## isolated Sb adatom on Ag(100)
PBEsol results
remark: not checked against measurements
adatom adsorption energy E_ads (gas-phase atom as zero, negative if bound): -3.493 eV